Simulation summary

- SrNi2Sn2 (Fddd): r2SCAN heat of formation -0.4 eV per atom
- tetragonal La2Cu3AlGe4 (P-4m2, tetragonal): r2SCAN magnitude of e²qQ/h at the Al site 4.94 MHz, highest Al NQR frequency 1.48 MHz